DFT results

r²SCAN+rVV10 gives Zn substituting for Fe (site 4 of 5) in Fe5Co3B4 (space group Cm) (1 in 15) (remark: doubtful: it includes the strain energy of another functional's geometry) a substitution energy of 1.01 eV.
GGA-PBEsol gives Hg6Te5Se (space group Pm) an energy of mixing from HgSe and HgTe in the R3m structure of 6.677 meV/atom.
GGA-PBEsol predicts that monoclinic Cr2Nb2V3 (space group C2/m) has a density of states within about 0.4 eV of the Fermi level of 1.172 states/eV per atom and a highest zone-centre vibration of the computed cell of 300.2 cm⁻¹.
GGA-PBEsol gives the (100) surface of ScBiO3 (space group Pnma) (11.7 Å film) a computed band gap of 2.33 eV.